First-principles data

| crystal | symmetry | method | result | measured |
|---|---|---|---|---|
| manganite (manganese(III) oxyhydroxide) | - | DFT (PBEsol) | density 4.50 g/cm³ | density 4.3 g/cm³ (manganite (γ)) |
| Mg₂PCl | R3̄m, rhombohedral | r2SCAN+rVV10 | density 2.40 g/cm³; cohesive energy 3.35 eV/atom | - |
| Ca₂Ga₂SiO₈H₂ | I4̄2m, tetragonal | r2SCAN+rVV10 | density 3.57 g/cm³; energy above competing phases 8 meV/atom; cohesive energy 5.37 eV/atom | - |
| KCuHg2I6 | C2 | r2SCAN+rVV10 | density 5.07 g/cm³; energy above competing phases 47 meV/atom; cohesive energy 2.06 eV/atom | - |
| MoThCs₂O₆ | Fm3̄m, cubic | r2SCAN meta-GGA | density 7.15 g/cm³; energy above competing phases 258 meV/atom; cohesive energy 5.60 eV/atom | - |
| orthorhombic sodium perchlorate | - | r2SCAN+rVV10 | density 2.66 g/cm³; cohesive energy 3.02 eV/atom | density 2.5 g/cm³ (orthorhombic, single crystal), cohesive energy 2.818 eV per atom |
| PdPbBi2 | Cmce | r2SCAN meta-GGA | density 11.37 g/cm³; energy above competing phases 33 meV/atom; cohesive energy 3.00 eV/atom; states at Fermi level 0.56 per eV per atom | - |
| AcCmIn₂Po₄ | I4̄m2, tetragonal | r2SCAN meta-GGA | density 8.20 g/cm³; energy above competing phases 80 meV/atom; cohesive energy 3.50 eV/atom | - |